Simulation summary

clean Ir(111), reaction Me* + H* → CH4 (ligand's removal by adsorbed hydrogen; following CH4 → Me* + H*), 1.02 nm² simulation cell by r2SCAN+rVV10 (remark: not checked against measurements) → activation energy barrier (E_a) 0.68 eV, backward barrier from the adsorbed products 0.61 eV
fluorinated anatase TiO2(101), with 5.2 terminal F and 5.2 bridging F per nm², etch step *TiF2 + *O + HF(g) + HF(g) → *TiF2-F + *O-H + HF(g) (HF splitting its H-F bond over TiF2 and O, with a second HF as the proton's relay), lateral cell size: 1.16 nm² by r2SCAN+rVV10 (remark: not checked against measurements) → barrier height ΔE‡ above the adsorbed pre-reaction complex 1.17 eV, relative TS energy (separated reactants = 0) 0.44 eV, backward barrier from the surface-bound products 0.44 eV
AlN(10-10), with one NH2 on each top Al and one H on each top N, reaction N-AlEt2* + NH3 → N-AlEt(NH2)* + C2H6 (co-reactant's ligand exchange; following N-H* + AlEt3 → N-AlEt2* + C2H6; the grafted Al is bonded to one N and one NH2 of the surface), 0.93 nm² cell by RPBE//r2SCAN+rVV10 (remark: r2SCAN+rVV10 missed its lab check on barriers; a higher saddle may lie on the way) → ΔE‡ (from the adsorbed state) 1.07 eV, saddle-point energy relative to the separated reactants 1.08 eV, backward barrier from the adsorbed products 2.12 eV
2×1-reconstructed Si(100) with each dimer atom terminated by one H, reaction Si-H* + SiMe3(OEt) → Si-SiMe3* + EtOH (ligand exchange on a hydrogen-ended surface), 1.18 nm² simulation cell by RPBE//r2SCAN+rVV10 (remark: not checked against measurements) → ΔE‡ (from the adsorbed state) 2.28 eV, saddle-point energy relative to the separated reactants 2.58 eV, backward barrier from the adsorbed products 1.32 eV, E_a,overall incl. desorption (largest energy increase from any state to a later one) 2.58 eV
clean Pt(111), reaction HfCp2Cl2 → Hf(C5H5)Cl2* + C5H5* (HfCp2Cl2 = dichlorobis(cyclopentadienyl)hafnium), 1.07 nm² periodic slab model by RPBE//r2SCAN+rVV10 (remark: r2SCAN+rVV10 missed its lab check on barriers; a lower, reacted state exists; its electronic state is in doubt; the saddle covers only part of the step; the saddle may be that of another motion) → barrier height measured from the adsorbed state 0.19 eV
methylated a-SiO2 slab modeling SiOCH, bearing 2.8 Si-CH3 groups and 1.4 OH groups per nm², reaction C2H3O2* + H* → AcOH at a full inhibitor layer of acetic acid (bound by AcOH + OH* → C2H3O2* + H2O; 0.7 per nm²), 1.45 nm² periodic slab model by HSE06-D3(BJ)//r2SCAN+rVV10 (remark: r2SCAN+rVV10 missed its lab check on layers' densities and losses; a lower path may exist; one patch of a glass that a learned potential made; the products lie above the transition state; the saddle may be that of another motion; the slab may have a lower form) → kinetic barrier 0.90 eV
amorphous Si3N4 with 4.3 NH2 and 4.3 NH per nm², reaction N-H* + Si(nBu)(OH)3 → N-Si(nBu)(OH)2* + H2O (Si(nBu)(OH)3 = butyltrihydroxysilane), 1.16 nm² cell by ωB97M-V//r2SCAN+rVV10 (remark: r2SCAN+rVV10 missed its lab check on barriers; its edge-sharing tetrahedra may be unusually reactive; one patch of a glass that a learned potential made; the slab has a lower form) → barrier height measured from the adsorbed state 1.61 eV, E_TS − E(separated reactants) 0.20 eV
H-covered Si0.5Ge0.5(100)-(2×1) in which both atoms of every dimer carry one H each, reaction BuSH → SBu* + H* (by S-H scission, opening one of the surface's Si-Ge bonds; BuSH = butanethiol), 1.22 nm² periodic slab model by optB88-vdW//r2SCAN+rVV10 (remark: r2SCAN+rVV10 missed its lab check on barriers; a higher saddle may lie on the way; one random arrangement of the alloy; the saddle covers only part of the step) → barrier height measured from the adsorbed state 1.03 eV, E_TS − E(separated reactants) 0.52 eV
borosilicate glass with four B to 15 Si (modelled as Si30B8O72), reaction B-O + NH3 → B-NH2 + H-O of one molecule with one B-O bond, mean over 3 typical bonds by r2SCAN+rVV10 (remark: barely checked against measurements; the glass is a bond-switching model; probably about 0.2 eV too low, to judge by coupled cluster on molecules; at some sites it includes the molecule's move from another atom, where it may react more easily) → E_a (from the molecule's lowest state next to the bond) 1.69 eV
bare Cu(111), reaction RuO4 → RuO4* (between the inhibitors) at a full inhibitor layer of aniline (bound by aniline → C6H6N* + ½ H2; 5.4 per nm²), less one molecule per cell,, 1.48 nm² cell by optB88-vdW//r2SCAN+rVV10 (remark: not checked against measurements; the adsorbed precursor is ionized, so this holds only at about one per cell; the top may be a constrained point on the way into the layer) → barrier height measured from the adsorbed state 1.09 eV
otherwise clean Si(001)-2×1 in which one As atom replaces the first atom's dimer partner, reaction Cl* + H* → HCl(g) (recombinative desorption) at neighbouring atoms of two dimers in one row (Si-Cl and Si-H), 2.36 nm² simulation cell by r2SCAN+rVV10 (remark: this method missed its lab check on barriers; the saddle may be that of another motion) → activation energy barrier (E_a) 3.03 eV
clean TiN(100) surface, etch step *NH + HF(g) → F (on 1 Ti) + *NH-H (HF splitting its H-F bond; once the site has reacted with 1 HF), in-plane supercell area: 1.16 nm2 by rev-vdW-DF2//r2SCAN+rVV10 (remark: not checked against measurements; a barrierless path may exist; a higher saddle may lie on the way) → barrier height measured from the adsorbed state 0.98 eV, transition-state energy vs. reactants at infinite separation -0.10 eV, E_a,rev 0.38 eV
β2(2×4) reconstruction of otherwise bare GaAs(001), reaction H2(g) + Cl* → H* + HCl(g) (exchange with a surface group; the molecule's H atom bonds to the surface group's Cl atom, and the rest of the molecule stays on the surface) at a surface Ga atom at the trench's edge, adjacent As-H group, surface supercell of 2.55 nm² by RPBE//r2SCAN+rVV10 (remark: not checked against measurements) → ΔE‡ (from the adsorbed state) 1.69 eV, saddle-point energy relative to the separated reactants 1.77 eV, backward barrier from the adsorbed products 0.93 eV, E_a,overall incl. desorption (largest energy increase from any state to a later one) 1.77 eV
amorphous HfO2 film surface with an areal OH density of 6.7/nm², reaction OH* + PhPO3H2 → C6H6O3P* + H2O (with further changes of bonds; PhPO3H2 = phenylphosphonic acid), 1.19 nm² periodic slab model by ωB97M-V//r2SCAN+rVV10 (remark: r2SCAN+rVV10 missed its lab check on barriers; one patch of a glass that a learned potential made) → barrier height measured from the adsorbed state 0.13 eV, E_TS − E(separated reactants) -1.93 eV
NH2- and H-covered GaN(10-10), each outermost Ga bearing one NH2 and each outermost N one H, reaction NH2* + H2S → SH* + NH3 (surface group's replacement), 0.99 nm² simulation cell by rev-vdW-DF2//r2SCAN+rVV10 (remark: not checked against measurements; a higher saddle may lie on the way; the saddle covers only a later part of the step) → activation energy from the start of the reaction path 1.05 eV, saddle-point energy relative to the separated reactants 0.45 eV, backward barrier from the adsorbed products 1.26 eV
hydrogen-terminated Ge(110) surface, reaction GeH4(g) + H* → GeH3* + H2(g) (exchange with a surface group; the molecule's Ge atom gives one of its own H atoms to the leaving group, and takes the surface's) at a surface Ge atom, 1.36 nm² simulation cell by ωB97M-V//r2SCAN+rVV10 with a CCSD(T) cluster correction (remark: not checked against measurements; the saddle covers only part of the step) → ΔE‡ (from the adsorbed state) 2.21 eV, saddle-point energy relative to the separated reactants 2.04 eV, backward barrier from the adsorbed products 2.47 eV, E_a,overall incl. desorption (largest energy increase from any state to a later one) 2.21 eV